Computed values

[r²SCAN] Mn3GeC (Cmcm): highest magnetic moment on any atom = 2.78 μB, saturation magnetization = 0.00 T, absolute DOS spin polarization at E_F = 0.00 %, min(E_non-FM) − E_FM = -22 meV per magnetic atom
[r²SCAN] La21Fe8C12Sb7 (Fm-3m): highest magnetic moment on any atom = 1.95 μB, saturation magnetization = 0.00 T, absolute DOS spin polarization at E_F = 0.00 %, min(E_non-FM) − E_FM = -59 meV per magnetic atom
[r2SCAN+rVV10] NdFeTe3 (P-1) (remark: 4f moments left out): highest magnetic moment on any atom = 3.20 μB, saturation magnetization = 0.00 T, absolute DOS spin polarization at E_F = 0.00 %, min(E_non-FM) − E_FM = -18 meV per magnetic atom
[r²SCAN] Mn4CoGe (P4_2/mmc): highest magnetic moment on any atom = 3.61 μB, saturation magnetization = 0.00 T, absolute DOS spin polarization at E_F = 0.00 %, min(E_non-FM) − E_FM = -139 meV per magnetic atom
[r²SCAN] CuVO2 (R-3m) (remark: the magnetic order is undecided): highest magnetic moment on any atom = 1.44 μB, saturation magnetization = 0.00 T
[r2SCAN+U] MgFe4O5 (P-1): highest magnetic moment on any atom = 3.40 μB, saturation magnetization = 0.00 T, min(E_non-FM) − E_FM = -38 meV per magnetic atom
[r2SCAN+U] CaMnFe4O8 (F-43m): highest magnetic moment on any atom = 4.01 μB, saturation magnetization = 1.07 T, min(E_non-FM) − E_FM = -80 meV per magnetic atom
[r²SCAN] Gd3In5O12 (P-3m1): highest magnetic moment on any atom = 6.86 μB, saturation magnetization = 0.00 T, min(E_non-FM) − E_FM = -4 meV per magnetic atom
[r²SCAN] Fe6Pd (R-3): highest magnetic moment on any atom = 2.91 μB, saturation magnetization = 2.29 T, absolute DOS spin polarization at E_F = 56 %, min(E_non-FM) − E_FM = 231 meV per magnetic atom
[r²SCAN] La5Ni2As (P21/m) (remark: the magnetic order is undecided): highest magnetic moment on any atom = 0.08 μB, saturation magnetization = 0.00 T, absolute DOS spin polarization at E_F = 1 %
[r²SCAN] hexagonal MnNiGe: highest magnetic moment on any atom = 3.76 μB, saturation magnetization = 0.00 T, absolute DOS spin polarization at E_F = 0.00 %, min(E_non-FM) − E_FM = -17.4 meV per magnetic atom
[r²SCAN] VGaSi2 (C2) (remark: the magnetic order is undecided): highest magnetic moment on any atom = 0.20 μB, saturation magnetization = 0.03 T, absolute DOS spin polarization at E_F = 15 %, min(E_non-FM) − E_FM = 0.0 meV per magnetic atom
[r2SCAN+rVV10] La4AsO2 (I4/mmm) (remark: the magnetic order is undecided): highest magnetic moment on any atom = 0.10 μB, saturation magnetization = 0.04 T, absolute DOS spin polarization at E_F = 22 %
[r2SCAN+U] MnCrNbO6 (P42nm): highest magnetic moment on any atom = 2.63 μB, saturation magnetization = 0.00 T, min(E_non-FM) − E_FM = -4 meV per magnetic atom
[r²SCAN] Ni2Pd3 (P4/nmm): highest magnetic moment on any atom = 0.91 μB, saturation magnetization = 0.43 T, absolute DOS spin polarization at E_F = 66 %, min(E_non-FM) − E_FM = 7 meV per magnetic atom
[r²SCAN] ReFeNi2 (C2/m) (remark: the magnetic order is undecided): highest magnetic moment on any atom = 3.25 μB, saturation magnetization = 1.01 T, absolute DOS spin polarization at E_F = 43 %, min(E_non-FM) − E_FM = 0.0 meV per magnetic atom